DFT results

Al₈SbAs₇ in F4̄3m, Clᵢ center, ordered phase of the alloy
functional: DD-RSH-CAM
remark: a lower state may be missing; this method missed its lab check
transition level above valence band (+1/-1): 0.74 eV
transition level below conduction band (+1/-1): 1.04 eV

bare Ru(0001) slab, Si atom (bonded to 4 Br) of intact adsorbed SiBr4, 0.99 nm⁻² coverage
functional: r²SCAN ΔSCF on r²SCAN+rVV10 geometries
remark: its lab check passed, but had no case like this; at best metastable, as a reacted form is lower
core-level Si 2p3/2 binding energy (from the Fermi level, calibrated to one measured line): 101.73 eV

Cp2Ru on the clean RuAl(110) surface, associative (non-dissociative) adsorption at 1.00 nm⁻²
functional: r²SCAN+rVV10
remark: this method missed its lab check; partly dissociated, with a bond stretched by over 18%; at best metastable, as a reacted form is lower in r2SCAN+rVV10
adsorption energy (negative if bound): -1.87 eV

gas-phase ligand-exchange reaction Nb(CH₃)₃F₂ + Al(CH₃)₃ → Nb(CH₃)₄F + Al(CH₃)₂F
functional: transition-state theory with Eckart tunneling on PW6B95-D3(BJ)//ωB97X-D3(BJ)
remark: not checked against measurements
log10 of the rate constant in cm³ molecule⁻¹ s⁻¹ (100 °C, high-pressure limit): -17.6
log10 of the rate constant in cm³ molecule⁻¹ s⁻¹ (200 °C, high-pressure limit): -17.0
log10 of the rate constant in cm³ molecule⁻¹ s⁻¹ (300 °C, high-pressure limit): -16.6
log10 of the rate constant in cm³ molecule⁻¹ s⁻¹ (400 °C, high-pressure limit): -16.3

surface reaction CH₃CH₂CH₂_ads → CH₃CH₂CH_ads + H_ads on tetragonal MoSi₂(110) terminated by both Mo and Si atoms
functional: r²SCAN+rVV10//rev-vdW-DF2
remark: not checked against measurements
reaction energy (each species adsorbed separately): -0.11 eV

bare amorphous Al2O3, C atom (bonded to 2 C and O, and to O of the surface) of intact adsorbed acetylacetone (enol), coverage 0.90 per nm²
functional: r²SCAN ΔSCF on r²SCAN+rVV10 geometries
remark: not checked against measurements; one small patch, and a learned potential made the glass; at best metastable, as a reacted form is lower
core-level C 1s binding-energy shift (relative to C bonded to O and 2 C in gaseous Hacac, 1.25, 1.43 and 1.50 Å from its heavy neighbours): 1.33 eV
initial-state part of the C 1s shift (relative to C bonded to O and 2 C in gaseous Hacac, 1.25, 1.43 and 1.50 Å from its heavy neighbours): 2.13 eV
final-state (screening) part of the C 1s shift (relative to C bonded to O and 2 C in gaseous Hacac, 1.25, 1.43 and 1.50 Å from its heavy neighbours): -0.80 eV

zinc on the hafnium site near the interface of a-HfO₂ on a-InGa₃Zn₂O₈, 1.0 Å deep in the a-HfO₂ layer measured from interface 1, bonded to 5 O
functional: HISS
remark: one site in one model; involves a charge at which the stack's own anions bond to each other; not converged with the cell's size; the same calculation in HSE06 missed its lab check
effective correlation energy U (charge -1): -1.34 eV

amorphous 10:1:1 indium-gallium-zinc oxide, In atom (bonded to 6 O; 3.02 Å from the defect) at an O vacancy holding two H (charge +2; as one H on metal and a hydroxyl; the missing O was bonded to 3 In and 1 Ga; nearest metals Ga at 1.8 Å, In at 2.2 Å, In at 2.5 Å, In at 2.8 Å and In at 3.6 Å)
functional: LAK on r²SCAN geometries
remark: such values missed their lab check, which had only other elements; a learned potential made the glass; includes a lasting rearrangement of the glass
quadrupole coupling C_Q of ¹¹⁵In: -160 MHz